Calculated properties

orthorhombic ZrGe$_{2}$(001) in Cmcm, terminated by a half-occupied layer of ZrGe$_{2}$ over ZrGe$_{2}$
functional: r²SCAN
surface energy: 1.26 J m⁻²

C40 VSi$_{2}$(10$\bar{1}$0), terminated by a half-occupied layer of V over 2 Si
functional: r²SCAN
surface energy: 2.34 J m⁻²

tetragonal MgZr$_{3}$N$_{4}$(100) in I4/mmm, terminated by MgZr$_{3}$N$_{4}$ over MgZr$_{3}$N$_{4}$
functional: r²SCAN
surface energy: 1.54 J m⁻²

CePd2As2 in I4/mmm, (103) surface, ending in Pd over As
functional: r²SCAN
surface energy: 0.68 J m⁻²

MgGa2GeN4 in I-42m, (101) surface, ending in half a plane of Mg over N
functional: r²SCAN
surface energy: 2.57 J m⁻²

CaAl2Si2-type BaCd$_{2}$As$_{2}$(10$\bar{1}$1) in P$\bar{3}$m1, terminated by Cd over As
functional: r2SCAN+rVV10
surface energy: 0.53 J m⁻²

Li2AuSn2 in I41/amd, (103) surface, ending in Li over Li and AuSn2
functional: r²SCAN
surface energy: 0.66 J m⁻²

tetragonal SrAg$_{2}$Si$_{2}$(112) in I4/mmm, terminated by Si over SrAg$_{2}$
functional: r²SCAN
surface energy: 0.89 J m⁻²

tetragonal HfO$_{2}$(100) in P4$_{2}$/nmc, terminated by HfO$_{2}$ over HfO$_{2}$
functional: r²SCAN
surface energy: 1.47 J m⁻²

cubic NbO(110) in Pm$\bar{3}$m, terminated by a half-occupied layer of Nb$_{2}$O$_{2}$ over NbO
functional: r²SCAN
surface energy: 2.25 J m⁻²

cubic perovskite YRh$_{3}$B(111), terminated by a half-occupied layer of B over YRh$_{3}$
functional: r²SCAN
surface energy: 2.22 J m⁻²

orthorhombic Hg$_{2}$GeO$_{4}$(010) in Fddd, terminated by 2 O over Hg
functional: r²SCAN
surface energy: 0.36 J m⁻²

rhombohedral Si$_{5}$O(PO$_{4}$)$_{6}$(2$\bar{1}$$\bar{1}$6) in R$\bar{3}$, terminated by O (out of 3 O) over 2 O, SiO, 2 O (out of 3 O) and O
functional: r²SCAN
surface energy: 1.06 J m⁻²

triclinic Ba$_{5}$Mo$_{2}$N$_{7}$(010) in P$\bar{1}$, terminated by Ba over N
functional: r²SCAN
remark: The ionisation energy lies outside the usual range, so it may be wrong
surface energy: 0.68 J m⁻²

tetragonal BaPd$_{2}$As$_{2}$(100) in P4/mmm, terminated by a half-occupied layer of PdAs$_{2}$ over BaPd
functional: r²SCAN
surface energy: 0.93 J m⁻²

monoclinic Ag$_{2}$TeO$_{4}$(10$\bar{2}$) in C2/c, terminated by O over O, O and 2 O
functional: r²SCAN
surface energy: 0.65 J m⁻²

orthorhombic InAlN$_{2}$(110) in Pmc2$_{1}$, terminated by InAlN$_{2}$ over InAlN$_{2}$
functional: r²SCAN
surface energy: 1.73 J m⁻²

trigonal Ca$_{10}$(PO$_{4}$)$_{6}$Te(01$\bar{1}$1) in P$\bar{3}$, terminated by O over Ca and O
functional: r²SCAN
surface energy: 0.81 J m⁻²

tetragonal Zr$_{2}$Pd$_{2}$GaBi(110) in I$\bar{4}$2d, terminated by Zr$_{2}$Pd$_{2}$GaBi over Zr$_{2}$Pd$_{2}$GaBi
functional: r²SCAN
surface energy: 1.63 J m⁻²

orthorhombic Sr$_{5}$Al$_{2}$As$_{6}$(041) in Pbam, terminated by Al over As
functional: r2SCAN+rVV10
surface energy: 0.80 J m⁻²

tetragonal Sr$_{3}$YMg$_{4}$(101) in P4/mmm, terminated by a half-occupied layer of Y over Mg
functional: r²SCAN
surface energy: 0.71 J m⁻²

cubic pyrochlore Ca$_{2}$Ta$_{2}$O$_{7}$(110), terminated by a half-occupied layer of O over a half-occupied layer of CaTa, a half-occupied layer of O and CaTaO$_{3}$
functional: r²SCAN
surface energy: 1.39 J m⁻²

Ca3GeN3 in R-3, (10-11) surface, ending in Ca over N
functional: r²SCAN
surface energy: 1.18 J m⁻²

tetragonal Sr$_{4}$As$_{2}$O(103) in I4/mmm, terminated by a half-occupied layer of Sr over As
functional: r2SCAN+rVV10
surface energy: 0.88 J m⁻²